Ba-Ca-Sn compound BaCaSn in Pnma, #62, (001) surface by r²SCAN => surface energy σ 0.60 J m⁻²
potassium manganese fluoride K2Mn3F8 in Cmmm, #65, (010) surface by r2SCAN+U => surface energy σ 0.38 J m⁻²
TlAsO2 in Cc, #9, (100) surface by r²SCAN => surface energy σ 0.11 J m⁻²
Ni-Zn-Ga compound NiZnGa4 in I4/mcm, #140, (001) surface, spin-paired calculation by RPBE (remark: perhaps lowered by a distortion) => surface energy σ 0.66 J m⁻²
ordered Mg0.0625Hg0.5Cd0.4375O in C2/m, #12, (130) surface by r²SCAN => surface energy σ 0.49 J m⁻²
Gd-Pt-Zn compound GdPtZn2 in Cmcm, #63, (112) surface by r²SCAN => surface energy σ 1.22 J m⁻²
double perovskite La2MnTiO6, (10-1) surface by r²SCAN => surface energy σ 1.16 J m⁻²
Cu2ZnGeSe2S2 in Pmn21, (010) surface by r²SCAN => surface energy σ 0.21 J m⁻²